First-principles data

compound & case & method & remark & log₁₀ of the equilibrium fractional surface coverage of the undissociated molecule at 250 °C, reactions excluded \\
\hline
amorphous SiO2 surface bearing 4.1 OH groups per nm² & HfCl4 adsorbed on a full inhibitor layer of pivalic acid (bound by tBuCOOH + OH* → C5H9O2* + H2O; 2.8 per nm²), less one molecule per cell,, 1.45 nm² surface unit cell, gas-phase pressure of 10 Pa & transition-state theory on HSE06-D3(BJ)//r2SCAN+rVV10 & not checked against measurements; one patch of a glass that a learned potential made; the slab has a lower form; with estimated vibrations & -0.9 \\
Si0.5Ge0.5(100)-(2×1) with the dangling bond of each dimer atom saturated by one Cl & Si2H6 adsorbed, 1.22 nm² surface unit cell, gas-phase pressure of 10 Pa & transition-state theory on optB88-vdW//r2SCAN+rVV10 & not checked against measurements; a lower, reacted state exists; one random arrangement of the alloy & -8.2 \\
amorphous HfO2 surface bearing 6.7 OH groups per nm² & trichloro(cyclopentadienyl)hafnium adsorbed on a full inhibitor layer of (dimethylamino)trimethylsilane (bound by SiMe3(NMe2) + H* → SiC3H9* + C2H7N; 2.5 per nm²), 1.19 nm² surface unit cell, gas-phase pressure of 10 Pa & transition-state theory on HSE06-D3(BJ)//r2SCAN+rVV10 & not checked against measurements; one patch of a glass that a learned potential made; with estimated vibrations & -5.7 \\
model native oxide of Mo: a-MoO3, 4.1 OH nm⁻² & (ethylcyclopentadienyl)(pyrrolyl)ruthenium adsorbed, 1.46 nm² surface unit cell, gas-phase pressure of 10 Pa & transition-state theory on r2SCAN+rVV10 & not checked against measurements; one patch of a glass that a learned potential made & -1.3 \\
amorphous TiO2 surface bearing 4.1 OH groups per nm² & bis(tert-butylimido)bis(dimethylamido)molybdenum adsorbed, 1.46 nm² surface unit cell, gas-phase pressure of 10 Pa & transition-state theory on ωB97M-V//r2SCAN+rVV10 & not checked against measurements; one patch of a glass that a learned potential made & -2.9 \\
a-Si3N4 slab terminated by NH2 (4.3 nm⁻²) and NH (4.3 nm⁻²) & tetrakis(dimethylamido)hafnium adsorbed on a full inhibitor layer of butylamine (bound by BuNH2 → C4H11N*; 1.7 per nm²), less one molecule per cell,, 1.16 nm² surface unit cell, gas-phase pressure of 10 Pa & transition-state theory on optB88-vdW//r2SCAN+rVV10 & not checked against measurements; one patch of a glass that a learned potential made; the slab has a lower form; with estimated vibrations & -4.3 \\
m-ZrO2(-111) hydroxylated with 4.5 bridging OH nm⁻² & bis(dimethylamino)dimethylsilane adsorbed, 1.33 nm² surface unit cell, gas-phase pressure of 10 Pa & transition-state theory on ωB97M-V//r2SCAN+rVV10 & not checked against measurements; includes a rearrangement of the surface & -1.4 \\
clean ruthenium (0001) surface & tricarbonyl(trimethylenemethane)ruthenium adsorbed on a full inhibitor layer of iodoethane (bound by EtI → C2H4* + I* + ½ H2; 2.5 per nm²), 1.57 nm² surface unit cell, gas-phase pressure of 10 Pa & transition-state theory on rev-vdW-DF2//r2SCAN+rVV10 & not checked against measurements; with estimated vibrations & -9.3 \\
amorphous Ta2O5 surface bearing 4.7 OH groups per nm² & tetrakis(dimethylamido)hafnium adsorbed, 1.27 nm² surface unit cell, gas-phase pressure of 10 Pa & transition-state theory on ωB97M-V//r2SCAN+rVV10 & not checked against measurements; one patch of a glass that a learned potential made; the slab has a lower form & 0.0 \\
clean TiN(100) & RuO4 adsorbed on a full inhibitor layer of 1,2,4-triazole (bound by triazole → C2H2N3* + ½ H2; 5.6 per nm²), less one molecule per cell,, 1.78 nm² surface unit cell, gas-phase pressure of 10 Pa & transition-state theory on rev-vdW-DF2//r2SCAN+rVV10 & not checked against measurements; with estimated vibrations & 0.0 \\
bare Mo(110) & bis(tert-butylimido)bis(dimethylamido)molybdenum adsorbed, 1.54 nm² cell, gas at 10 Pa & transition-state theory on rev-vdW-DF2//r2SCAN+rVV10 & this method missed its lab check on desorption & 0.0 \\
clean copper (111) surface & tetrakis(ethylmethylamido)hafnium adsorbed on a full inhibitor layer of pyridine (bound by pyridine → C5H4N* + ½ H2; 4.7 per nm²), 1.48 nm² surface unit cell, gas-phase pressure of 10 Pa & transition-state theory on optB88-vdW//r2SCAN+rVV10 & not checked against measurements; with estimated vibrations & -8.3 \\
amorphous Al2O3 surface bearing 7.2 OH groups per nm² & Mo(C6H6)2 adsorbed on a full inhibitor layer of (dimethylamino)trimethylsilane (bound by SiMe3(NMe2) + H* → SiC3H9* + C2H7N; 2.7 per nm²), less one molecule per cell,, 1.11 nm² surface unit cell, gas-phase pressure of 10 Pa & transition-state theory on HSE06-D3(BJ)//r2SCAN+rVV10 & not checked against measurements; a structure isn't fully relaxed; one patch of a glass that a learned potential made; the slab has a lower form; with estimated vibrations & -2.9 \\
wz-CoO(0001) with 5.7 bridging OH nm⁻², as a model of the native oxide on cobalt & tricarbonyl(2,3-dimethylbutadiene)ruthenium adsorbed, 1.40 nm² surface unit cell, gas-phase pressure of 10 Pa & transition-state theory on HSE06-D3(BJ)//r2SCAN+rVV10 & not checked against measurements & -7.1 \\
bare WC(0001), ending in W & bis(ethylcyclopentadienyl)ruthenium adsorbed, 0.88 nm² surface unit cell, gas-phase pressure of 10 Pa & transition-state theory on rev-vdW-DF2//r2SCAN+rVV10 & not checked against measurements; crowded by its periodic images; the adsorbed molecule has a nearly broken bond & 0.0 \\
bare W(110) & tricarbonyl(cycloheptatriene)molybdenum adsorbed on a full inhibitor layer of acetic acid (bound by AcOH → C2H3O2* + ½ H2; 7.4 per nm²), less one molecule per cell,, 1.48 nm² cell, gas at 10 Pa & transition-state theory on optB88-vdW//r2SCAN+rVV10 & not checked against measurements; with estimated vibrations & -8.6 \\
clean cobalt (0001) surface & tetrakis(dimethylamido)hafnium adsorbed on a full inhibitor layer of (dimethylamino)trimethylsilane (bound by SiMe3(NMe2) → SiC5H14N* + ½ H2; 2.0 per nm²), 1.47 nm² surface unit cell, gas-phase pressure of 10 Pa & transition-state theory on rev-vdW-DF2//r2SCAN+rVV10 & not checked against measurements; with estimated vibrations & -9.1 \\
Si(110) covered by a monolayer of hydrogen (one atom bound to each uppermost Si) & (dimethylamino)trimethylsilane adsorbed, 1.25 nm² surface unit cell, gas-phase pressure of 10 Pa & transition-state theory on rev-vdW-DF2//r2SCAN+rVV10 & not checked against measurements & -9.3 \\